DFT results

GAM predicts that Ti3Co3Pt2Al2 (space group C2/m, monoclinic) (remark: doubtful: it includes the strain energy of another functional's geometry) has a formation energy of -0.49 eV per atom.